First-principles data

Task: estimate the r²SCAN+rVV10 result for a-Ti<sub>13.1</sub>La<sub>12.8</sub>Hf<sub>9.6</sub>O<sub>64.5</sub> (remark: a learned potential made the glass).
Answer: site-averaged Hf Born charge 5.04 e, site-averaged La Born charge 4.29 e, site-averaged O Born charge -2.53 e and site-averaged Ti Born charge 4.60 e

Q: What does r²SCAN+rVV10 give for a-Zr<sub>13.8</sub>Hf<sub>8.2</sub>Ti<sub>8.2</sub>Ta<sub>2.6</sub>O<sub>67.1</sub> (remark: a learned potential made the glass)?
A: The site-averaged Hf Born charge is 5.15 e, the site-averaged O Born charge is -2.54 e, the site-averaged Ta Born charge is 5.92 e, the site-averaged Ti Born charge is 4.84 e and the site-averaged Zr Born charge is 5.26 e.